CrRuFe2 (space group P4/mmm), +2.4% uniaxial strain along [110] by PBEsol (remark: doubtful) → magnetization M 0.40 μB/atom